- amorphous InGaZnO4 (cooled at 3 K/ps), O atom (bonded to 1 In, 1 Ga and 1 Zn; 3.31 Å from the defect) at an O vacancy holding one H (charge -1; as H on metal; the missing O was bonded to 2 In, 1 Ga and 1 Zn; nearest metals In at 1.3 Å, In at 2.1 Å, Ga at 2.3 Å, Zn at 2.7 Å and Ga at 3.4 Å): r2SCAN meta-GGA (remark: such values missed their lab check; a learned potential made the glass; metals trap two of the electrons, and in HSE06 such forms are almost never as stable as charge +1) ¹⁷O C_Q 4.26 MHz, EFG tensor asymmetry 0.45